DFT results

HSE predicts that zinc-site silver (AgZn) in zinc(II) oxide (ZnO) (charge +1, spin 1, about Cs symmetry, nucleus: Zn with 4 O at 1.95 to 2.03 Å, 3.24 Å from the atom with the most spin) (remark: the isotropic part lacks core polarization) has a ⁶⁷Zn isotropic hyperfine interaction A_iso of -5.51 MHz and a ⁶⁷Zn anisotropic hyperfine constant b (A∥ = a + 2b) of 0.52 MHz.